DFT results

RPBE predicts that Mn substituting for Mo at the coincidence interface of tetragonal MoSi2(110) with Si-terminated 3C-SiC(111) (one solute atom per 0.71 nm², matched at 4:9 surface cells, rotated by 0.1°, SiC strained by -2% and -2.3%) (remark: not checked against measurements; an idealized interface, with no sites tried inside the SiC) has a minimum segregation energy over all sites, relative to a substitutional site in bulk MoSi2 (negative if bound) of -1.17 eV.